In$_2$Al$_3$GaP$_3$As$_3$ (space group P1, #1) by PET-OMAD-S+D3(BJ) (machine-learned potential) → formation energy referenced to the P1 phases of In$_2$Ga$_4$P$_3$As$_3$ and In$_2$Al$_4$P$_3$As$_3$ 4.172 meV atom⁻¹